## trigonal IrSiSe₃ (P3̄1m)
r2SCAN+rVV10 results
bulk modulus B0: 42 GPa

## orthorhombic YSr₂O₃ (Immm)
r2SCAN+rVV10 results
bulk modulus B0: 115 GPa

## In2AsTe (R-3m)
r2SCAN+rVV10 results
bulk modulus B0: 64 GPa

## orthorhombic Ru₃CrB₈ (Pmm2)
GGA-PBEsol results
bulk modulus B0: 302 GPa

## Mg3CdPo4 (Pmn21)
r2SCAN+rVV10 results
bulk modulus B0: 34 GPa

## InGaO3 (R3c)
r2SCAN meta-GGA results
bulk modulus B0: 186 GPa

## rhombohedral V₆Ti₄BaO₂₄ (R3̄)
r2SCAN+U results
bulk modulus B0: 41 GPa

## TlCoTe2 (P-3m1)
r2SCAN meta-GGA results
bulk modulus B0: 50 GPa